According to r2SCAN+rVV10, hexagonal GaN(11-20) deposited on cubic C(100) has a shortest nearest-neighbor distance across the interface of 1.30 Å.
At the r2SCAN+rVV10 level, I4/mmm TiAl3(001) on R-3c LaAlO3(01-12), fit 3 shows a shortest nearest-neighbor distance across the interface of 1.86 Å.
According to r2SCAN+rVV10, Au(110) deposited on AlAs(110) has a shortest nearest-neighbor distance across the interface of 2.48 Å and an interface dipole potential step ΔV of 0.248 eV.
At the r2SCAN+rVV10 level, Mg(10-11) deposited on MnO<sub>2</sub>(110) shows a shortest nearest-neighbor distance across the interface of 1.92 Å and an interface dipole potential step ΔV of -2.91 eV.